Within r²SCAN, the (0001) surface of hcp Hf (P63/mmc) (10.0 Å film) is found to have a surface energy of 1.94 J m-2.
The (11-20) surface of LiRuO3 (R-3c) (5.1 Å film) was studied in r²SCAN, where its surface energy equals 1.25 J m-2.
ZrNiAl (10-10) (P-62m) (17.8 Å thick film) was studied in PET-OMat-S (machine-learned potential), where its surface energy equals 1.96 J m-2.
Within HSE, Nb₈V₂Mo (100) (C2/m) (15.1 Å thick film) (remark: doubtful: it includes the strain energy of another functional's geometry) is found to have a surface energy of 2.72 J m-2.
Cd₄ZnS₄Te (11-20) (R3m) (6.2 Å thick film) was studied in GGA-PBEsol, where its surface energy equals 0.34 J m-2.
ScNi₈P₂ (001) (C2/m) (13.4 Å thick film) was studied in HSE (remark: doubtful: it includes the strain energy of another functional's geometry), where its surface energy equals 1.76 J m-2.
NiBi₂O₆ (001) (P4₂/mnm) (9.8 Å thick film) was studied in SOGGA (remark: doubtful: it includes the strain energy of another functional's geometry), where its surface energy equals 1.10 J m-2.
CaRhN (110) (P4/mmm) (10.1 Å thick film) was studied in GGA-PBEsol, where its surface energy equals 0.83 J m-2.